When a Fe_i center in α-quartz SiO2 (charge +1, spin 3/2, about C2 symmetry, nucleus: Si with 4 O at 1.60 to 1.65 Å, 3.25 Å from the atom with the most spin, mean of 2 alike) is calculated with r²SCAN on HSE06 geometries (remark: the isotropic part lacks core polarization), the ²⁹Si a_iso is -0.48 MHz and the A_dip(²⁹Si) (A∥ = A_iso + 2A_dip) is -0.43 MHz.

When a Ga atom (neighbours O at 1.82, 1.85 and 1.89 Å; nearest metal Zn at 2.71 Å; 1.74 Å from the defect) with the most spin in its sphere at an O vacancy (charge +1; the missing O was bonded to 1 In, 1 Ga and 1 Zn; nearest metals Ga at 1.7 Å, In at 2.2 Å, Zn at 3.0 Å, Zn at 3.4 Å and Zn at 3.8 Å) in underdense amorphous InGaZnO4 of density 5.24 g/cm³ is calculated with r2SCAN meta-GGA (remark: not checked against measurements; a learned potential made the glass; this method's Ga and In couplings were 30 to 70% too small in two measured radicals; the isotropic part lacks core polarization; this form is never the stable one in HSE06), the isotropic hyperfine parameter for ⁶⁹Ga is 1742 MHz, the gallium-69 principal hyperfine value of least magnitude is 1669 MHz, the intermediate-magnitude ⁶⁹Ga A-tensor principal component is 1672 MHz and the principal ⁶⁹Ga HFCC (largest in magnitude) is 1885 MHz.